Simulation summary

Formula, System, Functional, Remark, NQCC C_Q for Ga-71 [MHz]
amorphous InGaZnO4 (a-InGaZnO4), "Ga atom (bonded to 4 O; 2.72 Å from the defect) at interstitial H (charge -1; as H on metal; nearest metals Zn at 1.6 Å, Ga at 1.8 Å, Ga at 2.7 Å, In at 3.1 Å and Ga at 3.3 Å)", LAK on r2SCAN geometries, "such values missed their lab check; a learned potential made the glass; usually not the lowest form at this charge; the sign means little, as η is near 1", -8.9